Compound; Space group; Method; Formation enthalpy [eV per atom]
Li5Cu2C12; P-6m2, hexagonal; DFT-PBE; 0.03
Rb2AgNbSe4; Fddd, orthorhombic; DFT-PBE; -0.95